TiN(111), with a full layer of O in the places of the next N, and H on one O in three, band of the O-H stretch of hydrogen-bonded OH bonded to three Ti (the higher in wavenumber of 2 such; one mode per cell) at the reacting site after the step O-H* + MoO2Cl2 → O-MoO2Cl* + HCl, 0.9 nm² cell by rev-vdW-DF2 (remark: not checked against measurements; an idealized termination; the product may have lower forms) → integrated IR absorption intensity per cell, polarised along the surface normal 9.8 km/mol
bare Ir(111), band of the Ir-H stretch of IrH bonded to 9 Ir and Si (one mode per cell) at the reacting site after the step SiH3* → SiH2* + H* (earlier: SiH4 dissociates at its bond to H), 1.0 nm² cell by DFT (PBEsol) (remark: not checked against measurements; one H had left the Si atom beforehand, which the equation doesn't show; the product may have lower forms) → integrated IR absorption intensity per cell, polarised along the surface normal 0.3 km/mol
amorphous InGaZnO4 with 6.9 OH per nm², band of the O-H stretch of hydrogen-bonded OH bonded to two Zn (one mode per cell) at the reacting site after the step O-H* + AlMe3 → O-AlMe2* + CH4, 1.2 nm² cell by rev-vdW-DF2 (remark: not checked against measurements; one small patch, and a learned potential made the glass; the product may have lower forms) → integrated IR absorption intensity per cell, polarised along the surface normal 21 km/mol
bare GaN(10-10), band of the Ga-Cl stretch of Cl bonded to Ga (one mode per cell) at the reacting site after the step MoO2Cl2 → MoO2Cl* + Cl*, 1.0 nm² cell by DFT (PBEsol) (remark: not checked against measurements; the product may have lower forms; rough, from few k-points) → IR intensity per cell summed over both in-plane directions 23 km/mol
β-Si3N4(0001) covered with NH2 (6.0 nm⁻²) and NH (6.0 nm⁻²), band of the free N-H stretch of hydrogen-bonded NH2 bonded to Hf and Si (the lower in wavenumber of 2 such; one mode per cell) at the reacting site before the step N-H* + N-Hf(NH2)3* → (N)2Hf(NH2)2* + NH3 (earlier: HfCl4 binds at N-H and loses Cl as HCl, then NH3 replaces the grafted group's Cl with NH2, releasing HCl (three times)), supercell cross-section 1.5 nm² by r2SCAN+rVV10 (remark: not checked against measurements) → integrated IR absorption intensity per cell, polarised along the surface normal 3.7 km/mol
2×1-reconstructed (100) face of silicon with one hydrogen atom chemisorbed on every dimer atom, band of the C-H stretch of CH2 bonded to C and N (the 3rd highest in wavenumber of 4 such; one mode per cell) at the reacting site after the step Si-H* + Hf(NEt2)4 → Si-Hf(NEt2)3* + HNEt2, supercell cross-section 1.2 nm² by DFT (PBEsol) (remark: not checked against measurements; the product may have lower forms) → integrated IR absorption intensity per cell, polarised along the surface normal 1.2 km/mol
bare La2O3(0001) in its hexagonal phase, band of the Hf-O stretch of O bonded to Hf and three La (mixed with the La-O stretch of O bonded to Hf and three La; Hf-O stretch of O bonded to Hf and two La; one mode per cell) at the reacting site after the step HfCl4 → HfCl3* + Cl*, supercell cross-section 1.2 nm² by rev-vdW-DF2 (remark: not checked against measurements; other bonds also changed, which the equation doesn't show; the product may have lower forms) → integrated IR absorption intensity per cell, polarised along the surface normal 24 km/mol
α-cristobalite SiO2(101) with 4.9 single silanols per nm², band of the Si-O stretch of OH bonded to Ru and Si (mixed with the bend of CH bonded to two C and Ru; one mode per cell) at the reacting site before the step O-Ru(C5H5)* + H2O + H2O → O-Ru(OH)* + CpH + H2O (earlier: RuCp2 binds at O-H and loses Cp as CpH), 1.6 nm² cell by DFT (PBEsol) (remark: not checked against measurements; rough, from few k-points) → IR intensity per cell summed over both in-plane directions 96 km/mol